Q: What does DFT-r2SCAN give for Pt3CuAl8 in P4/mmm?
A: The theoretical density is 7.11 g/cm^3, the energy relative to competing phases is 3 meV per atom, the cohesive energy per atom is 4.91 eV atom⁻¹ and the density of states at the Fermi level is 0.36 per eV per atom.

Q: What does DFT-r2SCAN give for Au1 Cd1 Th1 in P-62m?
A: The cell volume per atom is 24.1 A^3/atom.

Q: What does DFT-r2SCAN give for Ga1 Sb2 Ti5 in I4/mcm?
A: The cell volume per atom is 17.6 A^3/atom.

Q: What does strained cells' stresses (r²SCAN+rVV10) give for K1 Sb1 Te2 in R-3m (temperature: 600, carriers: holes, doping: 19)?
A: The longitudinal elastic stiffness given to AMSET is 55 GPa.

Q: What does r²SCAN+D4 give for Cu1 Lu1 S2 in Pnma?
A: The E_form is -1.56 eV atom⁻¹.

Q: What does r²SCAN+rVV10 give for Hf1 N4 Th1 Zr2 in R3m?
A: The lowest plasma energy Ep over electric-field directions is 5.30 eV, the α_sol (flat surface) is 22 %, the −ε1/ε2 at 633 nm is 3.06 and the reflectivity at 633 nm is 85 %.

Q: What does DFT-r2SCAN give for O49 Sr19 V12 in P3 (without spin polarization)?
A: The theoretical density is 3.85 g/cm^3 and the cohesive energy per atom is 5.95 eV atom⁻¹.

Task: estimate the DFT-PBEsol result for Ac2 La1 Sb2 Y1 in P-4m2.
Answer: E_form -0.82 eV atom⁻¹